tetragonal Cs₂PdI₆(100) (space group I4/mmm, no. 139), 4.4 Å thick layer | HSE06@PBE | theoretical band gap: 1.74 eV
WC-type MoP(112̄0), 6.4 Å thick layer | PBE | work function: 4.67 eV
monoclinic MnIrBr₆ (space group C2/c, no. 15) | rev-vdW-DF2 | largest spin moment on one atom: 3.781 μB
Hg2SeTe (space group R3m), (11-20) surface, 6.7 Å film | PET-MAD-S 1.6 (machine-learned potential) | surface energy: 0.21 J/m²
fluorite-type PtAl₂(111), 6.8 Å thick layer | revPBE | surface energy: 1.16 J/m²
trigonal Si₂SnC (space group P31m, no. 157) | PBEsol | bulk modulus: 111 GPa
rhombohedral MgSiN₂ (space group R3̄m, no. 166), point defect In_Mg, 1 out of 7 | PBE+D3 | substitution energy: 6.28 eV
monoclinic ordered ZnS₀.₅Se₀.₅ (space group Cm, no. 8) | PBE | lattice constant a: 6.844 Å | lattice constant b: 3.954 Å | lattice constant c: 6.851 Å | density: 4.592 g/cm³ | mean distance to the nearest neighbour: 2.389 Å | mean distance from Zn to its 4 nearest neighbours: 2.422 Å
orthorhombic MnFe₂Ni (space group Pmmm, no. 47) | PBE (remark: doubtful) | volume: 11.3 Å³ per atom
HfAl3 (space group C2/m), Si substituting for Al (site 1 of 3), 1 in 24 | PBEsol | substitution energy: 0.00 eV
scotlandite (PbSO₃), (010) surface plane, 8.0 Å thick layer | PBE | electron affinity: 3.33 eV
tetragonal HfTi₂N₃ (space group I4/mmm, no. 139), neutral point defect Va_N (next to 4 Hf and 2 Ti), 30-atom simulation cell | PBE | density of states within about 0.4 eV of the Fermi level: 0.410 states/eV per atom
tetragonal Y₂Si₃N₄O₃(100) (space group P4̄2₁m, no. 113), 3.8 Å thick layer | r2SCAN | electron affinity: 2.08 eV
m-ZrO₂(001), 5.2 Å thick layer | LDA | electron affinity: 3.70 eV [observed: ZrO2 (phase not stated): electron affinity = 2.5 eV]
orthorhombic BN (space group Fmm2, no. 42) | non-SCC DFTB+LJ (tight binding) | mean electron mass: 0.73 electron masses
orthorhombic BaSrRu₂O₆ (space group Amm2, no. 38), point defect N_O (site 2 of 4), 1 out of 18 | PBE | substitution energy: 2.09 eV
monoclinic SnSi₂O₆ (space group C2, no. 5) | rigid-ion Morse (force field) (remark: doubtful: it relaxed to a cell whose proportions differ from the given one's by over 8%) | volume: 14.8 Å³ per atom
monoclinic NiAg₂Cu₃ (space group C2/m, no. 12) | PET-OMat-S (machine-learned potential) (remark: without LO-TO splitting) | top optical phonon: 230 cm⁻¹
B2 KCl(110) (space group Pm3̄m, no. 221), 13.6 Å thick layer | PBE+D4 | surface energy: 0.27 J/m² [observed: KCl (Fm-3m): mean surface energy = 0.11 J/m² (298 K)]
pyrite-type PdSe₂(010), 9.4 Å thick layer | PBE | density of states within about 0.2 eV of the Fermi level: 0.414 states/eV per atom
In3GaTeSe3 (space group P3m1), Br substituting for Te, 1 in 4 | r2SCAN+D3(BJ)-ATM+SOC (remark: doubtful: it includes the strain energy of another functional's geometry) | substitution energy: -0.04 eV
orthorhombic NbPS(001) (space group Immm, no. 71), 5.9 Å thick layer | PBE | surface energy: 1.41 J/m²
monoclinic ordered Si₀.₅Ge₀.₂Sn₀.₃ (space group Cm, no. 8) | RPBE | energy of formation: 0.13 eV per atom
monoclinic ordered Mg₀.₅Zn₀.₅O (space group C2, no. 5), neutral point defect Va_Mg (site 2 of 3), supercell size: 36 atoms, reference: pure elements | PBEsol+D3(BJ) (remark: doubtful: it includes the strain energy of another functional's geometry) | defect formation energy: 8.76 eV
orthorhombic TaW₃ (space group Cmmm, no. 65) | PET-OMat-S (machine-learned potential) | shear modulus (Hill average): 108.6 GPa | Young's modulus (Hill average): 286.9 GPa | Poisson's ratio (Hill average): 0.321 | longitudinal speed of sound in a polycrystal: 4.741 km/s | transverse speed of sound in a polycrystal: 2.435 km/s | elastic Debye temperature: 318.3 K
IrPdGe (space group P4/nmm), (100) surface, 7.8 Å film | r2SCAN | work function: 4.92 eV
monoclinic ordered W₀.₅Mo₀.₅S₂ (space group Cm, no. 8), two-dimensional (2D) nanosheet, thickness of 2 layers | PBE0@PBE (remark: doubtful) | electron affinity: 3.50 eV
orthorhombic ordered Ga₀.₂Al₀.₈As(100) (space group Imm2, no. 44), 8.1 Å thick layer | PBEsol (remark: doubtful: it includes the strain energy of another functional's geometry) | surface energy: 0.78 J/m²
L12 AuCu3 (space group Pm-3m), (111) surface, 8.6 Å film | LDA (remark: doubtful: it includes the strain energy of another functional's geometry) | surface energy: 1.59 J/m²
MoPt2-type VNi₂(010), 8.8 Å thick layer | PBEsol | mean distance to the nearest neighbour: 2.459 Å | distance between the film's outermost nuclei: 7.032 Å | shortest distance between two atoms: 2.428 Å
Au(001), 10.2 Å thick layer | optB88-vdW | density of states within about 0.2 eV of the Fermi level: 0.274 states/eV per atom
NaCu4Sb2 (space group R-3m), (11-20) surface, 10.7 Å film | r2SCAN | density of states within about 0.2 eV of the Fermi level: 0.394 states/eV per atom